Computed values

Cu3MoS4 (space group P-43m) / r2SCAN / interband part of Im ε(ω) at a photon energy of 3 eV: 8.3 / interband part of Im ε(ω) at a photon energy of 5 eV: 2.9
Y4AgSe3 (space group Cmmm) / r2SCAN / interband part of Im ε(ω) at a photon energy of 3 eV: 5.0 / interband part of Im ε(ω) at a photon energy of 5 eV: 6.4
Y2Ni2Ga (space group Cmmm) / r2SCAN / interband part of Im ε(ω) at a photon energy of 3 eV: 11 / interband part of Im ε(ω) at a photon energy of 5 eV: 6.6
TiSe (space group P2_1/m) / r²SCAN+rVV10 / interband part of Im ε(ω) at a photon energy of 3 eV: 7.4 / interband part of Im ε(ω) at a photon energy of 5 eV: 9.7
ordered HfTe1.5Se0.5 (space group P-3m1) / r²SCAN+rVV10 / interband part of Im ε(ω) at a photon energy of 0.5 eV: 3.4 / interband part of Im ε(ω) at a photon energy of 0.75 eV: 2.5 / interband part of Im ε(ω) at a photon energy of 1 eV: 4.6 / interband part of Im ε(ω) at a photon energy of 1.25 eV: 13 / interband part of Im ε(ω) at a photon energy of 1.5 eV: 19 / interband part of Im ε(ω) at a photon energy of 2 eV: 13
Y2AuAl (space group P4/mmm) / r2SCAN / interband part of Im ε(ω) at a photon energy of 0.5 eV: 26 / interband part of Im ε(ω) at a photon energy of 0.75 eV: 25 / interband part of Im ε(ω) at a photon energy of 1 eV: 21 / interband part of Im ε(ω) at a photon energy of 1.25 eV: 27 / interband part of Im ε(ω) at a photon energy of 1.5 eV: 24 / interband part of Im ε(ω) at a photon energy of 2 eV: 21
Pd4Zn8In (space group Pmm2) / r2SCAN / interband part of Im ε(ω) at a photon energy of 3 eV: 9.5 / interband part of Im ε(ω) at a photon energy of 5 eV: 5.7
Ti2MnAg (space group P4/mmm) / r2SCAN / interband part of Im ε(ω) at a photon energy of 0.5 eV: 77 / interband part of Im ε(ω) at a photon energy of 0.75 eV: 42 / interband part of Im ε(ω) at a photon energy of 1 eV: 31 / interband part of Im ε(ω) at a photon energy of 1.25 eV: 24 / interband part of Im ε(ω) at a photon energy of 1.5 eV: 22 / interband part of Im ε(ω) at a photon energy of 2 eV: 26
Y6SnTe5 (space group C2/m) / r²SCAN+rVV10 / interband part of Im ε(ω) at a photon energy of 0.5 eV: 14 / interband part of Im ε(ω) at a photon energy of 0.75 eV: 4.0 / interband part of Im ε(ω) at a photon energy of 1 eV: 1.8 / interband part of Im ε(ω) at a photon energy of 1.25 eV: 1.4 / interband part of Im ε(ω) at a photon energy of 1.5 eV: 1.8 / interband part of Im ε(ω) at a photon energy of 2 eV: 5.1
Er2Ni3B6 (space group Cmmm) / r2SCAN / interband part of Im ε(ω) at a photon energy of 0.5 eV: 47 / interband part of Im ε(ω) at a photon energy of 0.75 eV: 36 / interband part of Im ε(ω) at a photon energy of 1 eV: 34 / interband part of Im ε(ω) at a photon energy of 1.25 eV: 35 / interband part of Im ε(ω) at a photon energy of 1.5 eV: 30 / interband part of Im ε(ω) at a photon energy of 2 eV: 18
La3Mg7Pd4 (space group C2/m) / r2SCAN / interband part of Im ε(ω) at a photon energy of 3 eV: 7.6 / interband part of Im ε(ω) at a photon energy of 5 eV: 4.5
Sc3IrO (space group Cmcm) / r2SCAN / interband part of Im ε(ω) at a photon energy of 0.5 eV: 56 / interband part of Im ε(ω) at a photon energy of 0.75 eV: 35 / interband part of Im ε(ω) at a photon energy of 1 eV: 23 / interband part of Im ε(ω) at a photon energy of 1.25 eV: 22 / interband part of Im ε(ω) at a photon energy of 1.5 eV: 23 / interband part of Im ε(ω) at a photon energy of 2 eV: 13
Sc3IrAl3Ge2 (space group P-62m) / r2SCAN / interband part of Im ε(ω) at a photon energy of 3 eV: 18 / interband part of Im ε(ω) at a photon energy of 5 eV: 10
CoNiAs2 (space group P-3m1) / r2SCAN / interband part of Im ε(ω) at a photon energy of 0.5 eV: 78 / interband part of Im ε(ω) at a photon energy of 0.75 eV: 46 / interband part of Im ε(ω) at a photon energy of 1 eV: 30 / interband part of Im ε(ω) at a photon energy of 1.25 eV: 25 / interband part of Im ε(ω) at a photon energy of 1.5 eV: 22 / interband part of Im ε(ω) at a photon energy of 2 eV: 14
Hf2FeCo (space group Fm-3m) / r2SCAN / interband part of Im ε(ω) at a photon energy of 0.5 eV: 38 / interband part of Im ε(ω) at a photon energy of 0.75 eV: 15 / interband part of Im ε(ω) at a photon energy of 1 eV: 15 / interband part of Im ε(ω) at a photon energy of 1.25 eV: 12 / interband part of Im ε(ω) at a photon energy of 1.5 eV: 13 / interband part of Im ε(ω) at a photon energy of 2 eV: 18
Mg2Rh3Sb2 (space group R3m) / r2SCAN / interband part of Im ε(ω) at a photon energy of 3 eV: 8.4 / interband part of Im ε(ω) at a photon energy of 5 eV: 7.2